We ran r2SCAN on Nb on Zr's site next to interstitial F in monoclinic ZrO2 [P21/c] (charge 0) (remark: such values missed their lab check) and found that its initial-state chemical shift of the oxygen 1s binding energy for one atom 0.3 Å from the centre of the defect, referenced to the perfect lattice is 0.26 eV, its initial-state O 1s core-level binding-energy shift relative to the perfect crystal (single atom 2.5 Å from the defect center, lower value of the 2 inequivalent sites at that distance) is -0.28 eV, its average initial-state O 1s core-level shift (CLS, binding-energy scale) from pristine bulk for 2 atoms in the shell 2.5 Å from the defect center, higher in value of the shell's 2 environments is 0.16 eV, its initial-state O 1s BE shift vs. the perfect crystal (avg. of 2 atoms, 2.9 Å from defect center) is -0.06 eV, its initial-state chemical shift of the oxygen 1s binding energy for one atom 3.1 Å from the centre of the defect, referenced to the perfect lattice is 0.68 eV and its initial-state chemical shift of the oxygen 1s binding energy for one atom 3.3 Å from the centre of the defect, referenced to the perfect lattice is -0.12 eV.
We ran rev-vdW-DF2 with HSE06 band edges on interstitial Ar (Ar<sub>i</sub>) in InSb (indium(III) antimonide) (each chemical potential set to the energy per atom of the pure element) (remark: an unsure finite-size correction; a lower state may be missing; not checked against measurements) and found that its formation energy with the Fermi level at midgap is 2.02 eV and its favored charge state for the Fermi level at the gap center is 0.00 e.
When a surface Ti atom (bonded to 5 O, and to N of the adsorbate; 1.4 Å below the adsorbate-free surface's top heavy atom) beside intact adsorbed HfCp(NMe2)3 on (001)-oriented anatase TiO<sub>2</sub> after surface hydroxylation (4.7 × 10¹⁴ terminal OH groups/cm²) (adsorbed at an areal density of 0.78/nm²) is calculated with r2SCAN on r2SCAN+rVV10 geometries (remark: the real surface's full reconstruction is left out; at best metastable, as a reacted form is lower), the ground-state q<sub>Bader</sub>(Ti) is 2.32 e.
We ran harmonic transition-state theory on rev-vdW-DF2 on the reaction Ni(tmeda)Cl* + Al(CH3)3Cl* → Ni(tmeda)(CH3)Cl* + Al(CH3)2Cl* on Al/Ni-terminated NiAl(110) (tmeda: tetramethylethylenediamine) (remark: this method missed its lab check on barriers; a lower minimum lies just before the saddle; only an estimate, as no saddle converged; further bonds break past the saddle) and found that its log10 of the site-normalized forward rate constant in s⁻¹ at unit coverages, 200 °C is 3.1, its log10 of the site-normalized forward rate constant in s⁻¹ at unit coverages, 300 °C is 4.7 and its log10 of the site-normalized forward rate constant in s⁻¹ at unit coverages, 400 °C is 5.9.
We ran r2SCAN on r2SCAN+rVV10 geometries on an O atom (bonded to C and Ti) of intact adsorbed Ti(OMe)4 on clean α-Al<sub>2</sub>O<sub>3</sub>(0001) slab (adsorbed at an areal density of 0.73/nm²) and found that its ground-state q<sub>Bader</sub>(O) is -1.10 e, its final-state partial charge on O from Bader analysis, including the charge of the core hole is -0.69 e and its change in adsorbate Bader electron population from the ground state to the core-hole state (overestimates electron transfer) is 0.29.
We ran DD-PBE0 on HSE06 geometries on Sn on Ge's site next to a vacancy of Si in zinc-blende SiGe [F-43m] (an ordered alloy, charge +1, spin 1/2, about Cs symmetry, nucleus: Ge with 3 Si at 2.40 to 2.43 Å, with the most spin) (remark: sensitive to the k-mesh; the isotropic part lacks core polarization) and found that its isotropic ⁷³Ge hyperfine constant is -97.9 MHz and its ⁷³Ge anisotropic hf coupling A<sub>aniso</sub> (A∥ = A<sub>iso</sub> + 2A_aniso) is -12.0 MHz.
When the reaction O-AlMeCl* + OH → O-AlCl(OH)* + Me (ligand's substitution by a radical; following O-H* + AlMe2Cl → O-AlMeCl* + CH4; the grafted Al is bonded to one O and one OH of the surface) on α-cristobalite SiO2(101) with 4.9 single silanols per nm² (1.63 nm² cell) is calculated with r2SCAN+rVV10, the d(Al-O) of the new bond, product is 1.69 Å.
When a Zr–Be defect pair (Zr<sub>Al</sub>–Be<sub>Al</sub>) in AlN (aluminum nitride) (charge +1, spin 1/2, about C1 symmetry, nucleus: Al with 4 N at 1.87 to 1.90 Å, 1.89 Å from the atom with the most spin, the lower in isotropic coupling's size of 2 such) is calculated with DD-PBE0 on HSE06 geometries, the aluminum-27 nuclear quadrupole coupling eQV_zz/h is 5.13 MHz and the N↑ − N↓ in the atom's Voronoi cell is -0.002 electrons.